Calculated properties

[r²SCAN+rVV10] freestanding (101)-oriented tetragonal ZrO₂ (P42/nmc) thin film with a thickness of 8 cation layers, indexed on a 3.6 × 3.6 × 5.2 Å cell, bare (remark: not checked against measurements): surface stress along the cell's 7.19 Å edge (positive if tensile) = 5.41 N/m, surface stress perpendicular to the cell's 7.19 Å edge (positive if tensile) = 4.49 N/m, magnitude of the shear surface stress along the cell's 7.19 Å edge = 0.04 N/m